First-principles data

Crystal & Space group & Case & Theory & Remark & Result \\
\hline
A15 V$_{3}$Pt & Pm$\bar{3}$n & - & HSE & - & N(E) within ~0.4 eV of E$_{F}$ 0.778 states/eV per atom; Hill shear modulus 121.1 GPa; polycrystalline Young's modulus (Hill) 312.6 GPa; C$_{11}$ 468.1 GPa; C$_{12}$ 139.0 GPa; C$_{44}$ 98.47 GPa \\
RuRh7 & Fm-3m & - & TASK & - & N(E) within ~0.4 eV of E$_{F}$ 1.250 states/eV per atom \\
spinel Mg$_{2}$VO$_{4}$ & - & Sc at the vanadium position (Sc$_{V}$), 1 out of 4 & SCAN+rVV10 & - & N(E) within ~0.4 eV of E$_{F}$ 0.254 states/eV per atom; near-E$_{F}$ spin polarization 97.13 %; net magnetic moment of the simulation cell (spin only) 2 μ_B; largest local magnetic moment (spin contribution) 0.903 μ_B \\
Au$_{3}$Cu$_{7}$ & P$\bar{1}$ & neutral Cu on the Au site (Cu$_{Au}$) (next to 2 Au and 10 Cu), 30 atoms/cell & GGA-PBEsol & - & N(E) within ~0.4 eV of E$_{F}$ 0.294 states/eV per atom \\
Pa & I4/mmm & - & r²SCAN+rVV10 & - & N(E) within ~0.4 eV of E$_{F}$ 2.028 states/eV per atom \\
TiWRu$_{3}$CoNi$_{2}$ & P$\bar{4}$m2 & - & r²SCAN & - & N(E) within ~0.4 eV of E$_{F}$ 0.865 states/eV per atom; TiWRu$_{3}$Co$_{3}$–TiWRu$_{3}$Ni$_{3}$ mixing energy (P$\bar{4}$m2 endmembers as reference) -1.354 meV per atom \\
MoW2O8 & Amm2 & - & r²SCAN+rVV10 & - & N(E) within ~0.4 eV of E$_{F}$ 0.294 states/eV per atom \\
Ir$_{7}$Rh & Fm$\bar{3}$m & - & DFT-LDA & - & N(E) within ~0.4 eV of E$_{F}$ 1.022 states/eV per atom \\
TiNiGe & P-62m & Zn substituting for Ni, 16.7% Zn & r²SCAN & doubtful: the average over energy may be far from the value at the Fermi level itself, and can even change the other way & N(E) within ~0.4 eV of E$_{F}$ 0.629 states/eV per atom \\
ruthenium oxide (RuO$_{2}$) & C2/m & - & r²SCAN & - & N(E) within ~0.4 eV of E$_{F}$ 0.592 states/eV per atom \\
Sc$_{3}$Pd$_{2}$ & R$\bar{3}$ & neutral Pd vacancy (V$_{Pd}$), 30 atoms/cell & r²SCAN+D3(BJ)-ATM+SOC & - & N(E) within ~0.4 eV of E$_{F}$ 1.036 states/eV per atom \\
AgPd7 & C2/m & - & r²SCAN+D3(BJ)-ATM & - & N(E) within ~0.4 eV of E$_{F}$ 1.469 states/eV per atom \\
NbSn$_{2}$S$_{6}$ & C2/m & - & r²SCAN+D3(BJ)-ATM & - & N(E) within ~0.4 eV of E$_{F}$ 0.256 states/eV per atom \\
PtNi2CuAl4 & P4mm & Ge substituting for Al (next to 6 Al and 8 Ni), 1 in 16 & r²SCAN+SOC & - & N(E) within ~0.4 eV of E$_{F}$ 0.327 states/eV per atom \\
TaW3S4Se4 & Pmm2 & As substituting for Se (next to 3 W), 1 in 8 & rev-vdW-DF2 & - & N(E) within ~0.4 eV of E$_{F}$ 0.459 states/eV per atom \\
MnIr$_{2}$Al$_{3}$ & P4/mmm & Pb at the Al position (Pb$_{Al}$) (8-fold site), 1 out of 12 & MS-B86bl & - & N(E) within ~0.4 eV of E$_{F}$ 0.309 states/eV per atom; near-E$_{F}$ spin polarization -18.42 %; net magnetic moment of the simulation cell (spin only) 10.58 μ_B; largest local magnetic moment (spin contribution) 2.740 μ_B \\
ordered Ta$_{0.5}$Nb$_{0.5}$C & R3m & P at the C position (P$_{C}$) (site 3 of 8), 12.5% P-doped & r²SCAN & - & N(E) within ~0.4 eV of E$_{F}$ 0.351 states/eV per atom \\
ScPtCuSn & F-43m & - & LAK & - & N(E) within ~0.4 eV of E$_{F}$ 0.299 states/eV per atom \\
WAl$_{5}$ & P6$_{3}$22 & - & HSE12s & - & N(E) within ~0.4 eV of E$_{F}$ 0.151 states/eV per atom \\
ordered PdSe$_{0.25}$S$_{1.75}$ & R3 & - & r²SCAN & - & N(E) within ~0.4 eV of E$_{F}$ 0.567 states/eV per atom \\
TiNbNi2Si4 & P4mm & - & GGA-PBEsol & - & N(E) within ~0.4 eV of E$_{F}$ 0.645 states/eV per atom \\
Mg2VIn3S8 & R-3m & neutral V interstitial, 28-atom cell & GGA-PBEsol & doubtful & N(E) within ~0.4 eV of E$_{F}$ 0.320 states/eV per atom; near-E$_{F}$ spin polarization 20.05 %; net magnetic moment of the simulation cell (spin only) 1.972 μ_B; largest local magnetic moment (spin contribution) 1.943 μ_B \\
TiTa$_{2}$Nb$_{5}$ & I4/mmm & neutral Nb vacancy (V$_{Nb}$) (next to 8 Nb), 32 atoms/cell & r²SCAN & - & N(E) within ~0.4 eV of E$_{F}$ 1.423 states/eV per atom \\
ZrTi2V3C6 & C2/m & - & GGA-PBEsol & doubtful: it relaxed to a cell whose proportions differ from the given one's by over 8% & N(E) within ~0.4 eV of E$_{F}$ 0.400 states/eV per atom \\